Simulation summary

| Compound | Space group | Functional | P 3p-band center vs. EF (occupied states) [eV] |
|---|---|---|---|
| La2YHfP4 | P2/m | DFT-r2SCAN | -2.83 |